optPBE-vdW predicts that tetragonal HfZr₄C₄(101) in I4/m (thickness t = 11.8 Å) (remark: doubtful: it includes the strain energy of another functional's geometry) has a specific surface energy of 2.43 J/m².
DFT-PBEsol gives monoclinic MgTl₂Cl₄(100) in C2/m (thickness t = 11.6 Å) a specific surface energy of 0.10 J/m².
DFT-r2SCAN gives rhombohedral BaSr₂Cu(112̄0) in R3̄m (thickness t = 10.9 Å) a specific surface energy of 0.47 J/m².
PET-OMat-S (machine-learned potential) gives β-SbO₂(001) (thickness t = 9.1 Å) a specific surface energy of 1.03 J/m².
LDA+U predicts that tetragonal ZrTiO₄(100) in P4̄2₁m (thickness t = 7.1 Å) has a specific surface energy of 1.44 J/m².
DFT (LDA) gives orthorhombic Cd₂OSe(100) in Cmc2₁ (thickness t = 7.5 Å) (remark: doubtful: it includes the strain energy of another functional's geometry) a specific surface energy of 0.58 J/m².
r²SCAN+SOC gives tetragonal SrMgHfPt₂(100) in I4̄m2 (thickness t = 4.3 Å) (remark: doubtful: it includes the strain energy of another functional's geometry) a specific surface energy of 1.19 J/m².
DFT-r2SCAN predicts that the (100) surface of ScSeS in P21 (7.4 Å film) (remark: doubtful: differences from other cells or methods may come from unequal k-meshes, smearings or other settings) has a specific surface energy of 0.54 J/m².
DFT-PBEsol gives hexagonal PtAu(101̄0) in P6₃/mmc (thickness t = 14.5 Å) a specific surface energy of 1.27 J/m².
DFT-HSE06 gives monoclinic Ta₃Nb₂W₅(110) in P2/m (thickness t = 9.5 Å) (remark: doubtful: it includes the strain energy of another functional's geometry) a specific surface energy of 3.44 J/m².
DFT-PBEsol gives tetragonal Zr₅MoRh₄(101) in P4/mmm (thickness t = 12.9 Å) a specific surface energy of 2.45 J/m².
DFT (LDA) gives trigonal TiCo₂P₂(112̄0) in P3̄m1 (thickness t = 3.6 Å) (remark: doubtful: it includes the strain energy of another functional's geometry) a specific surface energy of 2.51 J/m².
DFT-HSE06 predicts that orthorhombic Ta₅Ru₆Pt(001) in Immm (thickness t = 6.3 Å) (remark: doubtful: it includes the strain energy of another functional's geometry) has a specific surface energy of 3.12 J/m².
HISS gives the (100) surface of LaNbPO in P4/nmm (12.0 Å film) (remark: doubtful: it includes the strain energy of another functional's geometry) a specific surface energy of 1.48 J/m².
SevenNet-0 (machine-learned potential) predicts that the (010) surface of Y5ZrN6 in C2/m (5.1 Å film) has a specific surface energy of 1.91 J/m².
PET-OMat-S (machine-learned potential) gives the (100) surface of beta-MoB in Cmcm (7.8 Å film) a specific surface energy of 3.44 J/m².
DFT-PBEsol predicts that the (110) surface of Zr in Fm-3m (14.2 Å film) has a specific surface energy of 1.83 J/m². Experimentally, Zr (α (hcp), P63/mmc) has a mean surface energy of 1.9 J/m².
MACE-MPA-0 (machine-learned potential) gives trigonal TaMoN₂(112̄0) in P3̄m1 (thickness t = 7.2 Å) a specific surface energy of 1.99 J/m².
DFT-r2SCAN predicts that tetragonal Sr₂Cu₂ZnO₂S₂(100) in I4/mmm (thickness t = 6.0 Å) has a specific surface energy of 0.89 J/m².
PET-OMat-S (machine-learned potential) predicts that cubic PtGeTe(001) in P2₁3 (thickness t = 15.6 Å) has a specific surface energy of 0.67 J/m².
MS-B86bl predicts that trigonal BaCu₂Se₂(112̄0) in P3̄m1 (thickness t = 6.3 Å) (remark: doubtful: it includes the strain energy of another functional's geometry) has a specific surface energy of 0.14 J/m².
DFT-PBEsol predicts that rhombohedral MgFe₆Ge₄(101̄1) in R3̄m (thickness t = 8.4 Å) has a specific surface energy of 1.55 J/m².
DFT-PBEsol predicts that monoclinic AgCu₉(010) in C2/m (thickness t = 5.4 Å) has a specific surface energy of 1.71 J/m².
DFT-HSE06 predicts that the (11-20) surface of CaPdSeO6 in P312 (10.0 Å film) has a specific surface energy of 1.34 J/m².
HISS predicts that tetragonal MgAg₂GeSe₄(100) in I4̄ (thickness t = 5.9 Å) (remark: doubtful: it includes the strain energy of another functional's geometry) has a specific surface energy of 0.40 J/m².
PET-OMat-S (machine-learned potential) predicts that monoclinic Ag₂Al(001) in C2/c (thickness t = 11.5 Å) has a specific surface energy of 0.74 J/m².
DFT-r2SCAN predicts that the (100) surface of SrPdMnGe2 in I-4m2 (6.4 Å film) (remark: doubtful: it includes the strain energy of another functional's geometry) has a specific surface energy of 1.17 J/m².
HISS predicts that orthorhombic Sr₃As₂(100) in Immm (thickness t = 9.1 Å) (remark: doubtful: it includes the strain energy of another functional's geometry) has a specific surface energy of 0.77 J/m².
MACE-MPA-0 (machine-learned potential) gives the (110) surface of In2SbTe in P4/mmm (12.2 Å film) a specific surface energy of 0.18 J/m².
DFT-HSE06 predicts that the (100) surface of BaPd2SnSb in P4/nmm (4.7 Å film) (remark: doubtful: it includes the strain energy of another functional's geometry) has a specific surface energy of 0.69 J/m².
DFT-r2SCAN gives monoclinic Mg₂PdAu₈(110) in C2/m (thickness t = 3.9 Å) (remark: doubtful: the cells may differ in a second way, such as a distortion that only some of them made, so their differences needn't come from the stated change) a specific surface energy of 1.15 J/m².
DFT-r2SCAN predicts that trigonal CaAg₂S₂(101̄1) in P3̄m1 (thickness t = 9.5 Å) has a specific surface energy of 0.39 J/m².